Simulation summary

HfCl4 adsorbed on a full inhibitor layer of bis(dimethylamino)dimethylsilane (bound by SiMe2(NMe2)2 + H* → SiC4H12N* + C2H7N; 2.1 per nm²) on OH-terminated amorphous SiO₂ (4.1 OH nm⁻²) (supercell area of 1.45 nm²) was studied in transition-state theory on ωB97M-V//r2SCAN+rVV10 (remark: not checked against measurements; one patch of a glass that a learned potential made; the slab has a lower form; with estimated vibrations), where its log10 of the molecular desorption rate constant in s⁻¹ at 150 °C equals 1.6.

Within r2SCAN+rVV10, the reaction [C6H6N]* + CoCp(CO)2 → C5H5* + [C6H6N]Co(CO)2 (CoCp(CO)2 = dicarbonyl(cyclopentadienyl)cobalt) at a full inhibitor layer of aniline (bound by aniline → C6H6N* + ½ H2; 5.4 per nm²), less one molecule per cell, on bare (111) face of copper (supercell area of 1.48 nm²) (remark: not checked against measurements; a higher saddle may lie on the way; a lower path may exist; an inhibitor lifts off the surface, over an unknown barrier; from a constrained structure, not a true saddle) is found to have an energy of the transition state with respect to the separated reactants of 1.98 eV and an ETS − EIS, with the adsorbed state as initial state (IS) of 2.44 eV.

Within transition-state theory on rev-vdW-DF2//r2SCAN+rVV10, the reaction MoO2(acac)2 → C10H13MoO6* + H* (by C-H scission, on the surface's metal atoms; MoO2(acac)2 = bis(acetylacetonato)dioxomolybdenum) at a full inhibitor layer of aniline (bound by aniline → C6H6N* + ½ H2; 4.5 per nm²), less one molecule per cell, on clean TiN(100) (at a gas pressure of 10 Pa, in a 1.78 nm² simulation cell) (remark: not checked against measurements; from a constrained structure, not a true saddle; its electronic state is in doubt; other bonds change too; with estimated vibrations) is found to have a log10 of the surface reaction rate constant relative to the adsorbed state, k in s⁻¹, T = 250 °C of 0.0.

The reaction Co(C5H5)* + H2 → CoH* + CpH on a-HfO₂ (6.7 OH/nm²) bearing O-Co(C₅H₅)* formed by O-H* + Cp2Co → O-Co(C₅H₅)* + CpH (supercell area of 1.19 nm²) was studied in rev-vdW-DF2//r2SCAN+rVV10 (remark: not checked against measurements; one patch of a glass that a learned potential made; the precursor's own reaction is doubtful; the reference surface relaxed to a lower form), where its energy change of reaction from isolated reactants to adsorbed products equals 0.57 eV, its E(separated products) − E(separated reactants) equals 2.38 eV and its reaction energy for desorption of the gaseous product equals 1.80 eV.

The reaction [C6H5N]H* + HfCl4 → [C6H5N]HfCl3* + HCl at a full inhibitor layer of aniline (bound by aniline → C6H6N* + ½ H2; 2.7 per nm²), less one molecule per cell, on bare W(110) (1.48 nm² cell, gas at 10 Pa) was studied in transition-state theory on r2SCAN+rVV10 (remark: not checked against measurements; from a constrained structure, not a true saddle; with estimated vibrations), where its log₁₀ of the net reaction rate per surface site (s⁻¹) at 150 °C, side reactions ignored equals -3.0, its log₁₀ of the net reaction rate per surface site (s⁻¹) at 250 °C, side reactions ignored equals 0.6 and its log₁₀ of the net reaction rate per surface site (s⁻¹) at 350 °C, side reactions ignored equals 2.9.

Within transition-state theory on rev-vdW-DF2//r2SCAN+rVV10, bis(acetylacetonato)dicarbonylruthenium adsorbed on a full inhibitor layer of acetylacetone (enol) (bound by Hacac → C5H7O2* + ½ H2; 2.5 per nm²) on bare (0001) face of ruthenium (supercell area of 1.57 nm²) (remark: not checked against measurements; the adsorbed precursor has a lower state, perhaps behind a barrier; the inhibitors move aside, over an unknown barrier; with estimated vibrations) is found to have a log10 of the molecular desorption rate constant in s⁻¹ at 150 °C of 11.3.